{"formula": "MoP", "sg": "P-6m2", "case": "Ni migration by the vacancy mechanism, on P's site, paired with a vacancy of P", "xc": "DFT (r2SCAN)", "QTAIM charge of Ni in the ground-state configuration [e]": -0.39, "magnetic moment of Ni in the lowest-energy state [μ_B]": 0, "relaxation volume in the lowest-energy state [Å^3]": -5.8, "shortest Ni-Mo distance in the lowest-energy state [Å]": 2.46, "shortest Ni-P distance in the lowest-energy state [Å]": 3.11}